## Se₄Te₃ (space group C2/m)
HSE06+D3(BJ) results
calculated widest DOS gap near the Fermi level EF: 0.288 eV
calculated E_gap (HOMO-LUMO): 0.288 eV

## Nb₃TaTe₄Ti₄ (space group I4mm)
rev-vdW-DF2 results
formation energy from the elements: -0.45 eV atom⁻¹

## Se₂Si (space group P4̄m2), two-dimensional structure, 3 layers
rSCAN results
average electron effective mass: 0.24 m_0

## Ag₃Fe₅NiPt (space group Pmm2)
GAM results
remark: doubtful: it includes the strain energy of another functional's geometry
formation energy from the elements: 0.28 eV atom⁻¹